Calculated properties

When the gas-phase reaction [SiCl2]2 → 2 SiCl2 is calculated with a collision-limit estimate on ωB97M-V//PBE0-D3(BJ) (remark: not checked against measurements), the log10 k∞ (s⁻¹), upper bound, 200 °C is 9.3, the log10 k∞ (s⁻¹), upper bound, 300 °C is 10.8 and the log10 k∞ (s⁻¹), upper bound, 400 °C is 11.8.
When a 6-atom Ir cluster on monolayer MoSe2 (lowest form found, unreacted with the surface) is calculated with r2SCAN+rVV10 (remark: this method missed its lab check), the energy per atom above the bulk-metal reference is 2.88 eV, the cluster binding energy per atom with respect to atoms in vacuum (> 0 if bound) is 4.70 eV and the E_frag (3 + 3 atoms, fragments adsorbed) is 4.36 eV.
We ran HSE06 on r2SCAN geometries on an O atom (bonded to 1 In, 1 Ga and 2 Zn at 1.85 to 2.44 Å) in InGaZnO₄ in the amorphous phase (defect-free, quenched sample 3) (remark: such values missed their lab check; a learned potential made the glass) and found that its ¹⁷O NMR quadrupolar coupling parameter C_Q is 3.67 MHz.
We ran r2SCAN+rVV10 on SiH(NMe2)3 adsorbed on bare Cu2O(111) (coverage 0.81 per nm², reacted: split into SiC6H18N3 (on Cu and O) and OH (with O from the surface, unbound), 1 Si-H bond opened) (remark: not checked against measurements; other products may be lower) and found that its reactive adsorption energy from the gas (negative if exothermic) is -2.85 eV.